PBEsol run on orthorhombic Pt₅NiGe₃Si in Amm2 finished: average volume per atom = 15.2 Å3/atom